[MACE-MPA-0 (machine-learned potential)] Mg2NbPd3 (P4/mmm): Hill shear modulus = 53.58 GPa, Hill Young's modulus EH = 139.7 GPa, elastic stiffness constant C11 = 188.2 GPa, elastic stiffness constant C12 = 71.47 GPa, elastic stiffness constant C13 = 96.76 GPa, elastic stiffness constant C33 = 158.4 GPa
[PBEsol] Ge2SiC (P-4m2), +0.75% uniaxial strain parallel to [110]: DOS near EF (about ±0.2 eV) = 0.067 states/eV per atom, E_strain = 0.397 meV/atom, uniaxial tensile stress (negative in compression) = 1.102 GPa
[r2SCAN] Cu3Ni3Sn2 (Fmmm), under biaxial strain of +1.5% in the (100) plane: DOS near EF (about ±0.2 eV) = 0.547 states/eV per atom, mean in-plane normal stress in the tension-positive convention = 1.621 GPa
[PBEsol] Sc3ZnAl2 (P4/mmm), under biaxial strain of +3% in the (110) plane: lowest ω_opt(Γ) (< 0 if imaginary) = 111.0 cm⁻¹
[PBEsol] YSc4InN6 (Pmmm): ΔHf = -1.61 eV per atom
[HSE06] Cu2CdSiS4 (I-42m): computed minimum vertical band gap = 2.244 eV [experimental value: Cu2CdSiS4 (orthorhombic, Pmn21): band gap 2.45 eV]
[PBEsol+D3(BJ)] ZnIn3AsSe4 (P1): ΔHf = -0.42 eV per atom
[r2SCAN+D3(BJ)] pyrite-type SiN2, under biaxial strain of -1.2% in the (001) plane: computed VBM–CBM gap = 5.87 eV
[r2SCAN] Mg5STe4 (I-4m2): atomic volume = 31.2 Å3/atom
[r2SCAN] NbP2 (C2/m), +3.6% axial strain along [010] at fixed cross-section (remark: without LO-TO splitting): highest-frequency Γ mode without LO–TO splitting = 433 cm⁻¹
[rVV10] TaVCSe2 (P3m1): elastic stiffness constant C33 = 73.03 GPa, elastic stiffness constant C44 = 17.98 GPa, VRH Poisson's ratio = 0.238
[PET-OMat-S (machine-learned potential)] ordered Ba0.5Ca1.5Zn (P4mm): atomic volume = 33.5 Å3/atom
[HSE06] WTa2Al (P42/mmc): DOS near EF (about ±0.2 eV) = 0.864 states/eV per atom
[r2SCAN] Ti7GaN2 (Fm-3m): atomic volume = 14.1 Å3/atom
[HSE06] RbK2YI6 (R-3): density = 3.320 g/cm³, average nearest-neighbor distance ⟨dNN⟩ = 3.206 angstrom, unit-cell edge length a = 9.020 angstrom, c = 21.60 angstrom, average distance from Rb to its 6 nearest neighbors = 3.685 angstrom, average distance from K to its 6 nearest neighbors = 3.608 angstrom
[PET-OMAD-S (machine-learned potential)] Sc3Ir2Ga (P4/mmm): lowest ω_opt(Γ) (< 0 if imaginary) = 85.41 cm⁻¹